r²SCAN+U run on trirutile cobalt antimonate, evaluated at temperature T = 600 K finished: intragranular κ_lat along the a axis (grain size 100 nm) = 8.0 W m⁻¹ K⁻¹, intragrain lattice thermal conductivity along b for a grain size of 100 nm = 8.0 W m⁻¹ K⁻¹, grain-interior phonon thermal conductivity parallel to c at 100 nm grain size = 8.7 W m⁻¹ K⁻¹
r2SCAN run on gamma-indium monoselenide in R3m, no. 160, Se 3d core level, reference: 2H-NbSe2, in space group 194 finished: electron binding energy with the valence band edge E_v taken as zero = 53.82 eV, core-level shift = 0.72 eV, initial-state contribution to the core-level shift = 0.23 eV, final-state contribution to the core-level shift = 0.49 eV
r2SCAN run on olivine-type Mg2SiS4 finished: ω_LO,max = 594 cm^-1
r2SCAN run on Y2GeO5 in P21/c finished: enthalpy of formation = -3.18 eV/atom